First-principles data

Task: estimate the r2SCAN result for tetragonal Ba₂Pd₄RhSb₃ (P4̄m2, tetragonal).
Answer: electron occupation of the 5s subshell per antimony atom 1.7, antimony 5s band centre (filled states only, Fermi level at zero) -9.66 eV, electron occupation of the 5p subshell per antimony atom 3.8 and antimony 5p band centre (filled states only, Fermi level at zero) -3.11 eV